{"formula": "IrSi2", "sg": "Fm-3m", "xc": "DFT-r2SCAN", "density ρ [g/cm³]": 9.02, "E_coh per atom [eV per atom]": 6.02, "electronic DOS g(EF) [per eV per atom]": 0.305}
{"formula": "Na6Ta3Cl13", "sg": "Fm-3m", "xc": "DFT-r2SCAN", "density ρ [g/cm³]": 3.23, "E_coh per atom [eV per atom]": 3.87}
{"formula": "CuHg3AlO5", "sg": "P21", "xc": "r2SCAN+rVV10", "density ρ [g/cm³]": 8.89, "decomposition energy ΔEd (compound minus competing phases) [meV/atom]": 29, "E_coh per atom [eV per atom]": 3.63}
{"formula": "Cu3SiTe", "sg": "I4/mmm", "xc": "r2SCAN+rVV10", "density ρ [g/cm³]": 6.89, "decomposition energy ΔEd (compound minus competing phases) [meV/atom]": 125, "E_coh per atom [eV per atom]": 3.91, "electronic DOS g(EF) [per eV per atom]": 0.32}
{"formula": "BaY2TiO6", "sg": "P21", "xc": "DFT-r2SCAN", "density ρ [g/cm³]": 5.65, "decomposition energy ΔEd (compound minus competing phases) [meV/atom]": 87, "E_coh per atom [eV per atom]": 6.75}
{"formula": "TaRu", "sg": "P2/m", "xc": "DFT-r2SCAN", "density ρ [g/cm³]": 14.88, "decomposition energy ΔEd (compound minus competing phases) [meV/atom]": 6, "E_coh per atom [eV per atom]": 7.55, "electronic DOS g(EF) [per eV per atom]": 0.51, "lab value": "TaRu (L1_0, P4/mmm): density = 14.83 g/cm³"}
{"formula": "IrMo3Te5", "sg": "C2/m", "xc": "r2SCAN+rVV10", "density ρ [g/cm³]": 8.36, "decomposition energy ΔEd (compound minus competing phases) [meV/atom]": 99, "E_coh per atom [eV per atom]": 4.45, "electronic DOS g(EF) [per eV per atom]": 0.32}
{"formula": "SrAuSnF7", "sg": "P-1", "xc": "DFT-r2SCAN", "density ρ [g/cm³]": 4.69, "decomposition energy ΔEd (compound minus competing phases) [meV/atom]": 83, "E_coh per atom [eV per atom]": 4.20}
{"formula": "MnO", "sg": "Pa-3", "xc": "r2SCAN+U", "density ρ [g/cm³]": 4.89, "decomposition energy ΔEd (compound minus competing phases) [meV/atom]": 101, "lab value": "MnO (Fm-3m): density = 5.4 g/cm³ (given as specific gravity)"}
{"formula": "LaHf4Mo2", "sg": "Cmmm", "xc": "DFT-r2SCAN", "density ρ [g/cm³]": 11.38, "decomposition energy ΔEd (compound minus competing phases) [meV/atom]": 73, "electronic DOS g(EF) [per eV per atom]": 0.86}
{"formula": "Y3CuO5", "sg": "P21/m", "xc": "DFT-r2SCAN", "density ρ [g/cm³]": 5.30, "decomposition energy ΔEd (compound minus competing phases) [meV/atom]": 57}
{"formula": "Ni3Pa2O8", "sg": "C2/m", "xc": "r2SCAN+U", "density ρ [g/cm³]": 8.05, "decomposition energy ΔEd (compound minus competing phases) [meV/atom]": 128}
{"formula": "Ba3Sc2V2P2O5", "sg": "I4/mmm", "xc": "DFT-r2SCAN", "density ρ [g/cm³]": 5.06, "decomposition energy ΔEd (compound minus competing phases) [meV/atom]": 7, "E_coh per atom [eV per atom]": 5.76}
{"formula": "Fe2Si4O11", "sg": "P-1", "xc": "r2SCAN+U+rVV10", "density ρ [g/cm³]": 2.86, "decomposition energy ΔEd (compound minus competing phases) [meV/atom]": 84}
{"formula": "Sr3GaO2", "sg": "C2/m", "xc": "DFT-r2SCAN", "density ρ [g/cm³]": 4.44, "decomposition energy ΔEd (compound minus competing phases) [meV/atom]": 50, "E_coh per atom [eV per atom]": 4.42, "electronic DOS g(EF) [per eV per atom]": 0.21}
{"formula": "Cu5O4F", "sg": "P-1", "xc": "DFT-r2SCAN", "density ρ [g/cm³]": 5.37, "decomposition energy ΔEd (compound minus competing phases) [meV/atom]": 36, "E_coh per atom [eV per atom]": 4.03, "electronic DOS g(EF) [per eV per atom]": 0.08}